DFT results

Compound  System  Method  Remark  Core-level Ta 4f7/2 binding-energy shift (relative to the substrate's own line) [eV]  Initial-state part of the Ta 4f7/2 shift (relative to the substrate's own line) [eV]  Final-state (screening) part of the Ta 4f7/2 shift (relative to the substrate's own line) [eV]
adsorbate-free cubic-phase TaN(100) with structural distortion  surface Ta atom (bonded to H and 5 N; 0.6 Å below the adsorbate-free surface's top heavy atom; one of 4 alike) beside reacted SiH4 (split into SiH2 (on N and Ta) and 2 × H (on Ta)), θ = 0.65 nm⁻²  r2SCAN ΔSCF on r2SCAN+rVV10 geometries  its lab check passed, but had no case like this; the thin slab distorts; the surface is metastable, as it has a lower form; the slab is probably too thin, so it may be 0.4 eV off; other products may be lower  -0.32  -0.44  0.12